Computed values

orthorhombic SnLi2S2Se (Cmc2_1) was studied in r2SCAN, where its calculated band-gap energy equals 2.6 eV. Within MACE-MPA-0 (machine-learned potential), tetragonal Au-Cu-Ag compound Au2CuAg5 (I4/mmm) is found to have a compression modulus of 97 GPa. Within HSE06, Cd substituting for In in Ag2In2S3Se (C2) (1 in 12) is found to have a calculated maximum bandgap in the neighbourhood of the Fermi energy of 1.325 eV and a calculated electronic gap between occupied and empty levels of 0.000 eV. The P_Se defect (site 3 of 5) in trigonal ordered In0.125Ga0.875Te0.375Se0.625 (P3m1) (on 1 of 15 sublattice sites) was studied in r2SCAN+D4, where its energy of substitution equals 1.4 eV. Within PBEsol, a neutral Nb vacancy (next to 6 N) in Nb2CN (P-6m2) (32-atom cell, from the pure elements) is found to have a defect formation enthalpy ΔH_f of 3.4 eV. The Te_i^× defect in rhombohedral La2PTe (R3m) (28-atom simulation cell) was studied in r2SCAN, where its density of electronic states g(E) within roughly 0.4 eV on either side of the Fermi level equals 0.421 states/eV per atom. Within HSE06, the (100) facet of monoclinic YHf2Zr3N6 (yttrium hafnium zirconium nitride) (C2/m) (13.7 Å thick film) is found to have a work function of 2.1 eV. Within B1WC, Cd4ZnSe2S3 (P1) is found to have a calculated band-gap energy of 1.8 eV.